DFT results

Calculations on MgSnTe₂ (No. 166) with BEEF-vdW yield a V/N of 30.7 Å^3/atom.

With PBEsol, we obtain for C₂CdN₄Sr (No. 63) a theoretical electronic band gap of 2.50 eV.

Calculations on AlCl₆LiTl₂ (No. 225) with LDA (VWN) (remark: doubtful) yield a hole effective mass m_h* harmonically averaged over directions of 1.461 m₀.

Calculations on Br₂CdF₂Rb₂ (No. 139) with SevenNet-0 (machine-learned potential) yield a ΔE_f of -2.02 eV per atom.

With r²SCAN, we obtain for Cu₄MgSc (No. 216) a V/N of 14.3 Å^3/atom.

Calculations on ordered KI₁.₅Cl₀.₅ (No. 2) with PBEsol yield a theoretical electronic band gap of 1.73 eV.

Calculations on PtNiCu2 (I4/mmm) with LDA yield an average DOS within approximately ±0.2 eV of the Fermi level of 1.224 states/eV per atom and a structural energy difference relative to the P4/mmm form of 5.40 meV per atom.

With LDA, we obtain for ordered Cs₁.₅Li₁.₅P (No. 166) (in the unit cell of Cs₃Li₃As₂) a lowest optical phonon frequency at Γ (imaginary shown as negative) of 33.32 1/cm.

With HSE06, we obtain for Cs2RbMg3H9 (R-3m) (-1% uniaxial strain along [11-20]) a V/N of 16.1 Å^3/atom.

With HSE06, we obtain for MnRuP4 (P2/m) a ΔE_f of -0.43 eV per atom.

With PBEsol, we obtain for CaAgZnAl2 (Imm2) a lowest optical phonon frequency at Γ (imaginary shown as negative) of 89.84 1/cm, a λ_e-ph of 0.401 and a mean free path l_e of conduction electrons at 300 K of 9.434 nm.

With r2SCAN+SOC, we obtain for Pd₂YZr (No. 38) (remark: doubtful: it includes the strain energy of another functional's geometry) a ΔE_f of -0.78 eV per atom.